Simulation summary

Within rev-vdW-DF2, the band of the Si-O stretch of OH bonded to Si (mixed with the bend of OH bonded to Si; motion of the slab's own bonds; the higher in wavenumber of 2 such; 2 modes per cell) at the reacting site after the step O-Ru(C5H5)* + H2O + H2O → O-Ru(OH)* + CpH + H2O (earlier: RuCp2 binds at O-H and loses Cp as CpH) on α-cristobalite SiO$_{2}$(101) surface with 4.9 single silanol groups per nm² (1.6 nm² cell) (remark: the product may have lower forms) is found to have a d$_{avg}$ of the bonds involved in the stretching mode of 1.635 Å.